First-principles data

[HSE06-D3(BJ)//r2SCAN+rVV10 with a ωB97M-V cluster correction] β-Si3N4(0001) surface with 6.0 NH2/nm² and 6.0 NH/nm², reaction N-AlEt2* + NH3 + NH3 → N-AlEt(NH2)* + C2H6 + NH3 (co-reactant's ligand exchange; following N-H* + AlEt3 → N-AlEt2* + C2H6; the grafted Al is bonded to one N and two NH2 of the surface), 1.50 nm² cell (remark: not checked against measurements; includes a rearrangement of the surface; other bonds change too): co-adsorption energy, both molecules, before reaction (negative = bound) = -1.18 eV
[rev-vdW-DF2//r2SCAN+rVV10] α-cristobalite SiO2(101) with a surface OCH3 density of 4.9 nm⁻², etch step (*O)3Si(OCH3) + HF(g) + NH3(g) → (*O)3SiF + CH3OH(g) + NH3(g) (HF replacing OCH3, with NH3 as the proton's relay), 1.63 nm² cell (remark: not checked against measurements): energy of co-adsorption of both molecules prior to reaction (exothermic negative) = -1.06 eV, reaction energy from separated reactants to separated products = -0.23 eV, reaction energy from separated reactants to adsorbed products = -1.01 eV, E_des (both gaseous products together) = 0.78 eV
[RPBE//r2SCAN+rVV10] Si0.5Ge0.5(100)-(2×1), with one H on each dimer atom, etch step (*Ge)(*Si)SiF2 + HF(g) + H2O(g) → (*Ge)SiF3 + *SiH + H2O(g) (HF breaking the Si-Si back bond, with H2O as the proton's relay; once the site has reacted with 1 HF), at the Si that starts bonded to F at 1.60, F at 1.61, Si at 2.35 and Ge at 2.39 Å, whose 2.35 Å bond breaks, 1.22 nm² cell (remark: not checked against measurements; one random arrangement of the alloy): energy of co-adsorption of both molecules prior to reaction (exothermic negative) = -0.14 eV, reaction energy from separated reactants to separated products = -0.81 eV, reaction energy from separated reactants to adsorbed products = -0.56 eV, desorption energy of the gas-phase product = -0.25 eV
[HSE06-D3(BJ)//r2SCAN+rVV10] amorphous Si2N2O with 1.7 NH2, 3.4 OH and 3.4 NH per nm², etch step (*O)Si(OH)3 + H2O(g) + H2O(g) → *OH + H2O(g) + Si(OH)4(g) (H2O breaking the last Si-O back bond, with a second H2O as the proton's relay; once the site has reacted with 2 H2O), at the Si that starts bonded to O at 1.62, O at 1.62, O at 1.63 and O at 1.63 Å, whose 1.62 Å bond breaks, 1.18 nm² cell (remark: not checked against measurements; one patch of a glass that a learned potential made; one site of one small amorphous model; the surface is metastable, as it has a lower form): energy of co-adsorption of both molecules prior to reaction (exothermic negative) = -1.14 eV